DFT results

- RbRuH₂Cl₈ (P1̄): r²SCAN+rVV10 volume 23.0 A^3/atom